Simulation summary

amorphous Ga-Zn mixed oxide with a molar Ga-to-Zn ratio of 2:1, O atom (bonded to 2 Ga and 1 Zn; 3.42 Å from the defect) at interstitial H (charge +1; as a hydroxyl; nearest metals Ga at 2.4 Å, Zn at 2.5 Å, Zn at 2.6 Å, Ga at 2.7 Å and Ga at 3.0 Å) | LAK on r2SCAN geometries (remark: such values missed their lab check; a learned potential made the glass; includes a lasting rearrangement of the glass) | electric quadrupole coupling constant C_Q of the O-17 nucleus: 5.55 MHz